First-principles data

Q: What does r2SCAN + one-dimensional multiphonon theory with HSE06 coupling give for an interstitial N atom in 4H-SiC (μ_tot(q = 0) = 1 μB, μ_tot(q = -1) = 0 μB, q = -1 in a metastable atomic configuration) (remark: such values missed their lab check badly, and real capture can be far faster)?
A: The σn (direct multiphonon, 300 K, q = 0) is 1.8e-14 cm².

Q: What does HSE06 + one-dimensional multiphonon theory give for Pt at the Ga position in monoclinic InGaZnO4 (indium gallium zinc oxide) in P2/m (cation-ordered cell, M = 1 μB at charge +2, M = 0 μB at charge +1) (remark: such values missed their lab check badly, and real capture can be far faster)?
A: The σp(T = 300 K) for direct multiphonon capture of a hole at a defect of charge +1 is 1.2e-19 cm², the σp(T = 150 K) for direct multiphonon capture of a hole at a defect of charge +1 is 5.7e-21 cm², the σp(T = 450 K) for direct multiphonon capture of a hole at a defect of charge +1 is 5.1e-19 cm², the Cp (300 K, direct multiphonon capture, defect charge q = +1 before capture) is 9.9e-13 cm³/s and the local Arrhenius activation energy of the cross-section for capturing a hole at charge +1, near 300 K is 0.10 eV.

Q: What does HSE06 + one-dimensional multiphonon theory give for Pd at the Si position in β-Si3N4 (μ_tot(q = -1) = 3 μB, μ_tot(q = -2) = 2 μB) (remark: the spin is unsure; from an extrapolated curve; other routes probably dominate; such values missed their lab check badly, and real capture can be far faster)?
A: The σp(T = 300 K) for direct multiphonon capture of a hole at a defect of charge -2 is 7e-23 cm², the σp(T = 150 K) for direct multiphonon capture of a hole at a defect of charge -2 is 3e-23 cm², the σp(T = 450 K) for direct multiphonon capture of a hole at a defect of charge -2 is 2.6e-22 cm², the Cp (300 K, direct multiphonon capture, defect charge q = -2 before capture) is 8.1e-16 cm³/s and the local Arrhenius activation energy of the cross-section for capturing a hole at charge -2, near 300 K is 0.06 eV.

Task: estimate the HISS + one-dimensional multiphonon theory with HSE06 coupling result for a complex of an interstitial H atom and an interstitial H atom in monoclinic HfO2 in P21/c (μ_tot(q = -1) = 1 μB, μ_tot(q = -2) = 0 μB, q = -2 in a metastable atomic configuration) (remark: one charge is never the lowest (negative U); the pair isn't bound at some charges; one vibration describes it poorly; such values missed their lab check badly, and real capture can be far faster).
Answer: σn (direct multiphonon, 300 K, q = -1) 3.9e-16 cm²

Task: estimate the DD-r2SCAN + one-dimensional multiphonon theory with HSE06 coupling result for an interstitial Ag atom in GaN (gallium nitride) (μ_tot(q = +2) = 1 μB, μ_tot(q = +1) = 0 μB) (remark: such values missed their lab check badly, and real capture can be far faster).
Answer: σp(T = 300 K) for direct multiphonon capture of a hole at a defect of charge +1 2e-17 cm²